CaYNi2O4 (P4/mmm) was studied in r2SCAN meta-GGA, where its calculated density equals 5.64 g/cm^3, its E_hull (compound itself excluded from the hull) equals 132 meV/atom, its cohesive energy per atom equals 5.68 eV per atom and its density of states at the Fermi level equals 0.11 per eV per atom.
Within r2SCAN+rVV10, CoSc₇Cl₁₂ (cobalt scandium chloride) (R-3) is found to have a calculated density of 2.92 g/cm^3, an E_hull (compound itself excluded from the hull) of -44 meV/atom and a cohesive energy per atom of 4.65 eV per atom.
YCuZnP₂ (yttrium copper zinc phosphide) (P2/m) was studied in r2SCAN meta-GGA, where its calculated density equals 5.27 g/cm^3, its cohesive energy per atom equals 4.17 eV per atom and its density of states at the Fermi level equals 0.014 per eV per atom.
CdCl₂ (cadmium chloride) (Pnnm) was studied in r2SCAN+rVV10, where its calculated density equals 4.17 g/cm^3, its E_hull (compound itself excluded from the hull) equals 17 meV/atom and its cohesive energy per atom equals 2.73 eV per atom. In experiments on CdCl2 (CdCl2 type, R-3m), the cohesive energy is 178.2 kcal/mol. In experiments on CdCl2 (R-3m), the density is 4.05 g/cm³ (given as relative density).
Within r2SCAN meta-GGA, ZnInGa3 (I4mm) is found to have a calculated density of 6.66 g/cm^3, a cohesive energy per atom of 2.43 eV per atom and a density of states at the Fermi level of 0.327 per eV per atom.
Cu3TiSe4 (P-43m) was studied in r2SCAN meta-GGA, where its calculated density equals 5.16 g/cm^3, its E_hull (compound itself excluded from the hull) equals -22 meV/atom, its cohesive energy per atom equals 3.95 eV per atom and its density of states at the Fermi level equals 1.10 per eV per atom.
Sc₂Zr₂OSe₆ (C2/m) was studied in r2SCAN+rVV10, where its calculated density equals 4.89 g/cm^3 and its cohesive energy per atom equals 5.56 eV per atom.
BaMgTa₂O₆ (barium magnesium tantalum oxide) (R3) was studied in GGA-PBEsol, where its calculated density equals 8.18 g/cm^3 and its density of states at the Fermi level equals 0.44 per eV per atom.